At the r2SCAN level, orthorhombic SnO<sub>2</sub> (Pbca, No. 61) ((001) biaxial strain, ε = +1%) shows a lowest optical phonon at the zone centre (negative if imaginary) of 68.77 cm⁻¹.